According to PBE0-D3(BJ)//ωB97X-D3(BJ), the gas-phase dissociation n-C3F7 → C3F6 + F (parent molecule: heptafluoropropyl radical) (remark: not checked against measurements) has a bond dissociation energy at 0 K of 2.55 eV. At the CCSD(T)//ωB97X-D3(BJ) level, the removal of one sulfur atom from an isolated MoSF4 molecule to leave MoF4 (remark: not checked against measurements; some of this molecule's thresholds have a large triples correction) shows a bond dissociation energy at 0 K of 3.87 eV. According to r2SCAN-D4//ωB97X-D3(BJ), the removal of one bromine atom from an isolated WO2Br2 molecule to leave WO2Br (remark: not checked against measurements) has a bond dissociation energy at 0 K of 4.11 eV. At the r2SCAN-D4//ωB97X-D3(BJ) level, the removal of one oxygen atom from an isolated BrNO molecule to leave NBr (remark: not checked against measurements) shows a bond dissociation energy at 0 K of 5.56 eV. According to r2SCAN-D4//ωB97X-D3(BJ), the gas-phase dissociation C4F10 → n-C4F9 + F (parent molecule: decafluorobutane) (remark: not checked against measurements) has a bond dissociation energy at 0 K of 5.14 eV. At the PBE0-D3(BJ)//ωB97X-D3(BJ) level, the removal of one hydrogen atom from an isolated CF3SO3H molecule to leave CF3SO3 (parent molecule: trifluoromethanesulfonic acid) (remark: not checked against measurements) shows a bond dissociation energy at 0 K of 4.45 eV. At the B2GP-PLYP-D3(BJ)//ωB97X-D3(BJ) level, the gas-phase dissociation Ru(cod)(CO) → Ru(cod) + CO (cod: 1,5-cyclooctadiene) (remark: not checked against measurements) shows a bond dissociation energy at 0 K of 1.92 eV. According to PBE0-D3(BJ)//ωB97X-D3(BJ), the gas-phase dissociation BMeI2 → BMeI + I (remark: not checked against measurements) has a bond dissociation energy at 0 K of 3.50 eV.